transition-state theory on r2SCAN+rVV10 run on bare W(110), reaction [C5H14NSi]* + Si(OH)(OtBu)3 → OH* + [C5H14NSi]Si(OtBu)3* (Si(OH)(OtBu)3 = tris(tert-butoxy)(hydroxy)silane) at a full inhibitor layer of (dimethylamino)trimethylsilane (bound by SiMe3(NMe2) → SiC5H14N* + ½ H2; 2.0 per nm²), less one molecule per cell,, 1.48 nm² cell, gas at 10 Pa (remark: not checked against measurements; from a constrained structure, not a true saddle; the final products' energy is unknown; with estimated vibrations) finished: log10 of the net rate per site in s⁻¹ at 150 °C, ignoring competing reactions = -31.8, log10 of the net rate per site in s⁻¹ at 250 °C, ignoring competing reactions = -26.3, log10 of the net rate per site in s⁻¹ at 350 °C, ignoring competing reactions = -22.7
transition-state theory on rev-vdW-DF2//r2SCAN+rVV10 run on bare TiN(100) slab, reaction [C4H9S]* + Si2Cl6 → Cl* + [C4H9S]Si(SiCl3)Cl2 at a full inhibitor layer of butanethiol (bound by BuSH → C4H9S* + ½ H2; 5.6 per nm²), surface cell area 1.78 nm², p = 10 Pa (remark: not checked against measurements; from a constrained structure, not a true saddle; the final products' energy is unknown; the reference layer relaxed to a lower form; the top may be a constrained point on the way into the layer; with estimated vibrations) finished: log10 of the net rate per site in s⁻¹ at 250 °C, ignoring competing reactions = -33.5, log10 of the net rate per site in s⁻¹ at 400 °C, ignoring competing reactions = -26.3, log10 of the net rate per site in s⁻¹ at 550 °C, ignoring competing reactions = -21.7
transition-state theory on r2SCAN+rVV10 run on bare Cu(110) slab, reaction Ru(EtCp)2 → Ru(EtCp)* + EtCp* (Ru(EtCp)2 = bis(ethylcyclopentadienyl)ruthenium), surface cell area 1.08 nm², p = 10 Pa (remark: this method missed its lab check on sticking probabilities; crowded by its periodic images; the saddle covers only part of the step; with estimated vibrations) finished: log10 of the net rate per site in s⁻¹ at 150 °C, ignoring competing reactions = 0.9, log10 of the net rate per site in s⁻¹ at 250 °C, ignoring competing reactions = 2.2, log10 of the net rate per site in s⁻¹ at 350 °C, ignoring competing reactions = 1.8, log10 of the net rate per site in s⁻¹ at 450 °C, ignoring competing reactions = 1.4
transition-state theory on HSE06-D3(BJ)//r2SCAN+rVV10 run on amorphous HfO2 with 6.7 F per nm², reaction Hf(MeCp)2Me(OMe) → Hf(MeCp)2(OMe)* + Me* (Hf(MeCp)2Me(OMe) = methoxo(methyl)bis(methylcyclopentadienyl)hafnium), 1.19 nm² cell, gas at 10 Pa (remark: r2SCAN+rVV10 missed its lab check on sticking probabilities; a lower path may exist; crowded by its periodic images; one patch of a glass that a learned potential made; the product can fall back, so it assumes a further step that takes 1 s; the slab has a lower form) finished: log10 of the net rate per site in s⁻¹ at 150 °C, ignoring competing reactions = -4.6, log10 of the net rate per site in s⁻¹ at 250 °C, ignoring competing reactions = -3.6, log10 of the net rate per site in s⁻¹ at 350 °C, ignoring competing reactions = -3.2, log10 of the net rate per site in s⁻¹ at 450 °C, ignoring competing reactions = -4.6
transition-state theory on optB88-vdW//r2SCAN+rVV10 run on Ru(0001) surface covered by a quarter monolayer of oxygen on hcp sites in a (2×2) pattern, reaction [C2H6N]* + Ru(EtCp)2 → EtCp* + [C2H6N]Ru(EtCp) (Ru(EtCp)2 = bis(ethylcyclopentadienyl)ruthenium) at a full inhibitor layer of (dimethylamino)trimethylsilane (bound by SiMe3(NMe2) → SiC3H9* + C2H6N*; 1.1 per nm²), surface cell area 1.76 nm², p = 10 Pa (remark: not checked against measurements; a lower path may exist; a structure isn't fully relaxed; from a constrained structure, not a true saddle; with estimated vibrations) finished: log10 of the net rate per site in s⁻¹ at 150 °C, ignoring competing reactions = -29.5, log10 of the net rate per site in s⁻¹ at 250 °C, ignoring competing reactions = -23.2, log10 of the net rate per site in s⁻¹ at 350 °C, ignoring competing reactions = -19.0
transition-state theory on r2SCAN+rVV10 run on amorphous SiO2 with 4.1 OH per nm², reaction O-H* + Ru(tmm)(CO)3 → O-Ru(CO)3(tmm·H)* (Ru(tmm)(CO)3 = tricarbonyl(trimethylenemethane)ruthenium) at a full inhibitor layer of phenylphosphonic acid (bound by PhPO3H2 + OH* → PC6H6O3* + H2O; 3.4 per nm²), 1.45 nm² cell, gas at 10 Pa (remark: not checked against measurements; a surface atom is drawn up, over an unknown barrier; from a constrained structure, not a true saddle; one patch of a glass that a learned potential made; the final products' energy is unknown; the slab has a lower form; with estimated vibrations) finished: log10 of the net rate per site in s⁻¹ at 150 °C, ignoring competing reactions = -53.5, log10 of the net rate per site in s⁻¹ at 250 °C, ignoring competing reactions = -43.6, log10 of the net rate per site in s⁻¹ at 350 °C, ignoring competing reactions = -36.9
transition-state theory on r2SCAN+rVV10 run on bare Mo(110) slab, reaction MoF6 → MoF6* (between the inhibitors) at a full inhibitor layer of butanal (bound by butanal → C4H7O* + ½ H2; 5.9 per nm²), less one molecule per cell,, surface cell area 1.54 nm², p = 10 Pa (remark: not checked against measurements; from a constrained structure, not a true saddle; other bonds change too; the adsorbed precursor is ionized, so this holds only at about one per cell; the top may be a constrained point on the way into the layer; with estimated vibrations) finished: log10 of the net rate per site in s⁻¹ at 250 °C, ignoring competing reactions = 4.2, log10 of the net rate per site in s⁻¹ at 400 °C, ignoring competing reactions = 4.1, log10 of the net rate per site in s⁻¹ at 550 °C, ignoring competing reactions = 4.1
transition-state theory on HSE06-D3(BJ)//r2SCAN+rVV10 run on amorphous Al2O3 with 7.2 OH per nm², reaction O-H* + MoCl5 → O-MoCl4* + HCl at a full inhibitor layer of FC6H4NH2 (bound by FC6H4NH2 + OH* → C6H5NF* + H2O; 3.6 per nm²), 1.11 nm² cell, gas at 10 Pa (remark: not checked against measurements; from a constrained structure, not a true saddle; one patch of a glass that a learned potential made; the adsorbed precursor is ionized, so this holds only at about one per cell; the slab has a lower form; with estimated vibrations) finished: log10 of the net rate per site in s⁻¹ at 250 °C, ignoring competing reactions = -10.6, log10 of the net rate per site in s⁻¹ at 400 °C, ignoring competing reactions = -8.7, log10 of the net rate per site in s⁻¹ at 550 °C, ignoring competing reactions = -7.5